Calculated properties

[r2SCAN ΔSCF on r2SCAN+rVV10 geometries] bare monoclinic-phase HfO2 (001) substrate, surface Hf atom (bonded to 5 O, and to 2 O of the adsorbate; 0.8 Å below the adsorbate-free surface's top heavy atom) beside reacted Si(OEt)4 (split into C6H15O3Si (on Hf and O) and C2H5O (on Hf)), at a coverage of 0.95/nm² (remark: its lab check passed, but had no case like this; the surface is metastable, as it has a lower form; its calibration, in a metal, may not carry over; other products may be lower; less sure for a transition metal in a compound): EB(Hf 4f7/2) (adsorbate-free surface E_vac = 0, calibrated to one experimental line) = 22.31 eV